DFT results

[transition-state theory on rev-vdW-DF2//r²SCAN+rVV10] bare amorphous HfO2, ligand transfer O* + COF2 → O-COF* + F*, which hands F to a top Hf atom (originally bonded to 5 O), 1.19 nm² cell (remark: not checked against measurements; one patch of a glass that a learned potential made): log10(k/s⁻¹) from the adsorbed state at 150 °C = 11.7, log10(k/s⁻¹) from the adsorbed state at 250 °C = 11.8, log10(k/s⁻¹) from the adsorbed state at 350 °C = 11.8
[transition-state theory on r²SCAN+rVV10] otherwise H-covered Si(001)-2×1, reaction AsH3(g) → AsH2* + H* (dissociative adsorption) at the two atoms of one dimer (bare Ge and bare Ge), 2.36 nm² cell (remark: this method missed its lab check on barriers): log10(k/s⁻¹) from the adsorbed state at 800 °C = 9.8, log10(k/s⁻¹) from the adsorbed state at 1000 °C = 10.2
[transition-state theory on HSE06-D3(BJ)//r²SCAN+rVV10] hydroxylated (0001) surface of α-Al2O3 with a bridging OH density of 15.3 nm⁻², reaction O-H* + MoOCl4 → O-MoOCl3* + HCl (first ligand exchange), A = 1.37 nm² per surface cell (remark: r2SCAN+rVV10 missed its lab check on barriers; a lower path may exist; the products lie above the transition state): log10 k_int (k_int in s⁻¹, from an intermediate) at 100 °C = 7.3, log10 k_int (k_int in s⁻¹, from an intermediate) at 200 °C = 8.5, log10 k_int (k_int in s⁻¹, from an intermediate) at 300 °C = 9.3, log10 k_int (k_int in s⁻¹, from an intermediate) at 400 °C = 9.9
[transition-state theory on rev-vdW-DF2//r²SCAN+rVV10] otherwise H-passivated Si(110) surface, reaction Si2H6(g) → Si2H5* + H* (dissociative adsorption) at two bonded surface atoms (bare Si and bare Si), A = 1.25 nm² per surface cell (remark: r2SCAN+rVV10 missed its lab check on barriers): log10(k/s⁻¹) from the adsorbed state at 800 °C = 10.6, log10(k/s⁻¹) from the adsorbed state at 1000 °C = 10.8